Q: What does harmonic transition-state theory on rev-vdW-DF2 give for the reaction Mo(CH2CHCH2)Cp(CO)2* → Mo(CH2CHCH2)(CO)2* + (Cp)* on Mo(110) precovered with 1.7 (Cp) per nm² (1.75 nm² cell) (remark: this method missed its lab check on clean surfaces' barriers; a lower path may have been missed; only an estimate, as no saddle converged; may be too fast, as any rise to the separated fragments isn't counted; DFT didn't follow the whole path)?
A: The log₁₀ of the reaction probability per gas-surface collision at 300 °C, without blocking by the layer is 0.0.

Task: estimate the harmonic transition-state theory on optB88-vdW//rev-vdW-DF2 result for the reaction HCOOH* → HCO* + OH* on Ru(0001) precovered with 1.9 (Cp) per nm² (1.59 nm² surface supercell) (remark: the same calculation in rev-vdW-DF2 missed its lab check on clean surfaces' barriers; any barrier to entering the layer is left out; may be too fast, as any rise to the separated fragments isn't counted; a reactant or product has no intact minimum).
Answer: log₁₀ of the reaction probability per gas-surface collision at 300 °C, without blocking by the layer 0.0

Task: estimate the harmonic transition-state theory on RPBE//rev-vdW-DF2 result for the reaction Rh(C2H4)2(Cp)* → Rh(C2H4)(Cp)* + C2H4* on Rh(111) precovered with 3.8 NH per nm² (1.57 nm² surface supercell) (remark: any barrier to entering the layer is left out; only an estimate, as no saddle converged; may be too fast, as any rise to the separated fragments isn't counted).
Answer: log₁₀ of the reaction probability per gas-surface collision at 300 °C, without blocking by the layer -17.6